Simulation summary

a-In–Ga–Zn–O with cation ratio In:Ga:Zn = 2:3:1, Ga atom (bonded to 5 O; 3.97 Å from the defect) at an O vacancy (charge +2; the missing O was bonded to 4 In; nearest metals In at 2.0 Å, In at 2.3 Å, In at 2.3 Å, In at 2.4 Å and Ga at 3.8 Å) by DFT (r2SCAN) (remark: not checked against measurements; a learned potential made the glass; includes a lasting rearrangement of the glass; without the cell's charged background, about 0.2 eV higher per unit of positive charge; with the core hole its sign may differ) => ΔE_B(Ga 1s, initial state) with respect to the pristine-film Ga average -0.54 eV, initial-state gallium 1s core-electron binding energy minus that of the same atom without the defect 0.08 eV
a-InZnO (In:Zn = 2:1), In atom (bonded to 6 O at 2.15 to 2.22 Å), quenched, defect-free, sample ID 4 by LAK on r2SCAN geometries (remark: such values missed their lab check, which had only other elements; a learned potential made the glass) => C_Q (e²qQ/h) of ¹¹⁵In -111 MHz
monoclinic ZrO2 (P21/c), vanadium (V, which isn't a vacancy) on Zr's site, in its lowest form at each charge by hybrid DFT (HSE06) (remark: the supercell may bias an open shell's anisotropy; not checked against measurements) => Fermi level above E_V at which the stable charge state changes between 0 and -1, for a hydrostatic volume change of -1.5% 2.537 eV, Fermi level above E_V at which the stable charge state changes between 0 and -1, for a hydrostatic volume change of +1.5% 2.497 eV, ε(0/-1) − E_VBM at -2% biaxial (001) strain 2.791 eV, ε(0/-1) − E_VBM at +2% biaxial (001) strain 2.323 eV, (0/-1) charge transition level above the VBM at -1% strain under uniaxial stress along [100] 2.545 eV, (0/-1) charge transition level above the VBM at +1% strain under uniaxial stress along [100] 2.447 eV
Ge4SeS3 (#2), B_{Ge} defect, ordered alloy, Wyckoff site 2i with 2 S and 1 Se neighbors at an average distance of 2.47 Å, chemical potentials of the pure elements by r2SCAN+rVV10 with HSE06 band edges (remark: a lower state may be missing; not checked against measurements) => E_form (E_F at midgap) 1.08 eV, stable charge state q at midgap E_F 1 e
H loss from Si3H8* to give SiH3SiH2SiH2* and H* on the Si-terminated (10-12) facet of NbSi2 already carrying 13.7 Si adatoms per nm², periodic surface cell of 1.53 square nanometres by RPBE//rev-vdW-DF2 (remark: the layer has a lower arrangement that the search missed) => reverse activation energy relative to the separately adsorbed products 1.70 eV, apparent activation barrier, referenced to the gas-phase reactant 1.13 eV
zirconium disilicide (#63), vacancy-mediated migration of Sn, Si-site substitution with a V_Si partner, c < a < b setting by DFT (r2SCAN) => Bader charge of Sn in the lowest-energy configuration -0.32 e, magnetic moment of Sn in the lowest-energy state 0 μB, ground-state relaxation volume 4.6 Å³, shortest Sn-Si distance in the lowest-energy state 2.70 Å, shortest Sn-Zr distance in the lowest-energy state 2.90 Å
gas-phase dissociative ionization e⁻ + GeCl2(NMe2) → GeCl2 + NMe2⁺ (rearranged) + 2 e⁻ by B2GP-PLYP-D3(BJ)//ωB97X-D3(BJ) (remark: not checked against measurements) => thermochemical onset at 0 K 7.04 eV
bare GaAs(111)B-(2×2), reaction H2O(g) → OH* + H* (dissociative adsorption) at two atoms of one trimer (bare As and bare As), 1.66 nm² simulation cell by r2SCAN+rVV10 (remark: other bonds change too) => product-state bond length of the newly formed O–As bond 1.85 Å, product-state bond length of the newly formed H–As bond 1.51 Å